Calculated properties

## hydroxyl-covered (0001) face of alpha-Al2O3 bearing 15.3 bridged OH groups per square nanometre, Al atom (in C2H6AlO3; bonded to 2 C and O, and to 2 O of the surface) of the adsorbed product of the step O-AlMe2* + O3 → O-AlMe(CH2-OOOH)* (earlier: AlMe3 monomer binds at O-H and loses Me as CH4), coverage 0.73 per nm²
PBEsol ΔSCF on r2SCAN+rVV10 geometries results
remark: its lab check passed, but had no case like this; its calibration, in a metal, may not carry over; the product may have lower forms
core-level Al 2p3/2 binding energy (from the vacuum level of the adsorbate-free surface, calibrated to one measured line): 77.14 eV

## pristine NiAl(110), surface Al atom (bonded to 6 Ni and 4 Al, and to In of the adsorbate; 0.1 Å below the adsorbate-free surface's top heavy atom; one of 2 alike) beside reacted InMe3 (split into C2H6In (on Al and Ni) and CH3 (on Al and Ni)), coverage 1.08 per nm²
r2SCAN ΔSCF on r2SCAN+rVV10 geometries results
remark: its lab check passed, but had no case like this; its calibration, in a metal, may not carry over; other products may be lower
core-level Al 2p3/2 binding energy (from the Fermi level, calibrated to one measured line): 72.40 eV

## pristine RuAl(110), Al atom (in AlCl2; bonded to 2 Cl, and to 2 Ru of the surface) of reacted AlCl3 (split into AlCl2 (on Ru) and Cl (on Al and Ru)), coverage 1.00 per nm²
RPBE ΔSCF on r2SCAN+rVV10 geometries results
remark: its lab check passed, but had no case like this; its calibration, in a metal, may not carry over; other products may be lower
core-level Al 2p3/2 binding energy (from the Fermi level, calibrated to one measured line): 73.32 eV

## pristine AlN(10-10), surface Al atom (bonded to 3 N, and to C of the adsorbate; level with the adsorbate-free surface's top heavy atom) beside intact adsorbed AlMe2Cl, coverage 1.08 per nm²
PBEsol ΔSCF on r2SCAN+rVV10 geometries results
remark: its lab check passed, but had no case like this; its calibration, in a metal, may not carry over; at best metastable, as a reacted form is lower
core-level Al 2p3/2 binding energy (from the vacuum level of the adsorbate-free surface, calibrated to one measured line): 78.20 eV

## α-cristobalite SiO2(101) with 4.9 single silanols per nm², Al atom (in C9H23Al2O2; bonded to 2 O and 2 C) of the adsorbed product of the step O-SiMe3* + [AlMe2(OiPr)]2 → O-Al2Me3(OiPr)2* + SiMe4 (earlier: SiMe3(NMe2) binds at O-H and loses NMe2 as HNMe2), coverage 0.61 per nm²
r2SCAN ΔSCF on r2SCAN+rVV10 geometries results
remark: its lab check passed, but had no case like this; its calibration, in a metal, may not carry over; the product may have lower forms
core-level Al 2p3/2 binding energy (from the vacuum level of the adsorbate-free surface, calibrated to one measured line): 79.05 eV